DFT results

Formula, Space group, Case, Functional, Remark, Result
LiZn(CO3)(OH), Pmn21, -, r2SCAN, -, enthalpy of formation -1.66 eV atom⁻¹
calcium yttrium aluminum oxide (CaYAl3O7), Cmm2, -, r2SCAN, signs depend on the cell's orientation, purely electronic Pockels coefficient r51 0.10 pm/V; purely electronic Pockels coefficient r33 0.03 pm/V; purely electronic Pockels coefficient r42 -0.14 pm/V; purely electronic Pockels coefficient r13 0.09 pm/V; purely electronic Pockels coefficient r23 -0.14 pm/V
aluminum vanadium fluoride (Al2VF9), P-3m1, -, r2SCAN+U and HSE06, -, frequency of the strongest IR mode 623 1/cm; integrated intensity of the strongest infrared absorption band 2085 km/mol; combined IR intensity of all vibrational modes 5032 km/mol; highest polar longitudinal optical phonon frequency 786 1/cm
MgHgTe2, Pmn21, holes, r2SCAN with spin–orbit coupling, "The undoped crystal's own electrons and holes change the coefficient by 10 μV/K or more up to 10¹⁸ per cm³ at 900 K, and the second set's often at heavier doping and lower temperature too. Those values hang on the gap, and on giving electrons and holes the same relaxation time. r2SCAN usually makes a gap too narrow. HSE06 gives these bands a gap of 1.14 eV", S at carrier concentration 1e+18 cm⁻³ and T = 900 K 545 μV/K; S at carrier concentration 1e+19 cm⁻³ and T = 900 K 434 μV/K; S at carrier concentration 1e+20 cm⁻³ and T = 900 K 242 μV/K; S at carrier concentration 1e+21 cm⁻³ and T = 900 K 81 μV/K
barium tetrafluoroborate, C2/m, hole carriers, HSE06 with spin–orbit coupling, "The holes are so heavy that they may hop rather than move in bands, which the calculation assumes", S at carrier concentration 1e+18 cm⁻³ and T = 900 K 934 μV/K; S at carrier concentration 1e+19 cm⁻³ and T = 900 K 736 μV/K; S at carrier concentration 1e+20 cm⁻³ and T = 900 K 538 μV/K; S at carrier concentration 1e+21 cm⁻³ and T = 900 K 342 μV/K
Zn4SeS3, P-43m, -, r2SCAN, -, highest polar longitudinal optical phonon frequency 331 1/cm
magnesium mercury selenide (Mg3HgSe4), P-43m, conduction electrons, HSE06 with spin–orbit coupling, -, S at carrier concentration 1e+18 cm⁻³ and T = 900 K -416 μV/K; S at carrier concentration 1e+19 cm⁻³ and T = 900 K -226 μV/K; S at carrier concentration 1e+20 cm⁻³ and T = 900 K -88 μV/K
indium gallium selenide (InGa3Se4), P63mc, -, r2SCAN and r2SCAN+rVV10, -, highest polar longitudinal optical phonon frequency 303 1/cm
zirconium tin oxide (ZrSnO4), I-4m2, -, r2SCAN, -, average volume per atom 14.1 Å3/atom
NbOCl3, P-421m, -, r2SCAN+rVV10 and r2SCAN, signs depend on the cell's orientation, piezoelectric stress coefficient e14 0.00 C m⁻²; piezoelectric stress coefficient e36 0.03 C m⁻²
MoO3, Cmcm, holes, r2SCAN with spin–orbit coupling, "The undoped crystal's own electrons and holes change the coefficient by 10 μV/K or more up to 10¹⁸ per cm³ at 300 K, up to 10²⁰ at 600 K and up to 10²⁰ at 900 K, and the second set's often at heavier doping and lower temperature too. Those values, of which some even have their sign reversed, hang on the gap, and on giving electrons and holes the same relaxation time. r2SCAN usually makes a gap too narrow. HSE06 gives these bands a gap of 1.10 eV", S at carrier concentration 1e+18 cm⁻³ and T = 600 K -219 μV/K; S at carrier concentration 1e+19 cm⁻³ and T = 600 K -53 μV/K; S at carrier concentration 1e+20 cm⁻³ and T = 600 K 314 μV/K; S at carrier concentration 1e+21 cm⁻³ and T = 600 K 143 μV/K
manganese ruthenium selenide (MnRuSe2), P-4m2, temperature: 300 K, r2SCAN+rVV10, -, wavenumber below which modes carry 50% of the heat in a polycrystal with 100 nm grains 55 1/cm; wavenumber below which modes carry 90% of the heat in a polycrystal with 100 nm grains 118 1/cm
WTeSe, P-3m1, temperature: 600 K, r2SCAN+rVV10, -, wavenumber below which modes carry 50% of the heat in a polycrystal with 100 nm grains 70 1/cm; wavenumber below which modes carry 90% of the heat in a polycrystal with 100 nm grains 107 1/cm
C6H6CdINO3, P-1, conduction electrons, HSE06 with spin–orbit coupling, "The electrons are so heavy that they may hop rather than move in bands, which the calculation assumes", S at carrier concentration 1e+18 cm⁻³ and T = 600 K -725 μV/K; S at carrier concentration 1e+19 cm⁻³ and T = 600 K -527 μV/K; S at carrier concentration 1e+20 cm⁻³ and T = 600 K -328 μV/K; S at carrier concentration 1e+21 cm⁻³ and T = 600 K -123 μV/K
strontium calcium titanium oxide (SrCaTi2O6), Pmc21, hole carriers, HSE06 with spin–orbit coupling, -, maximum power factor divided by relaxation time at 300 K 31 ×10¹⁰ W/(m K² s); maximum power factor divided by relaxation time at 600 K 56 ×10¹⁰ W/(m K² s); maximum power factor divided by relaxation time at 900 K 67 ×10¹⁰ W/(m K² s)
Na5InS4, P21/m, at 300 K, r2SCAN, -, cubic anharmonic force as a percentage of the harmonic force at classical thermal displacements 26; percent of heat-carrying phonon scattering due to four-phonon processes 20; coherences' conductivity κC as a percentage of total lattice thermal conductivity 36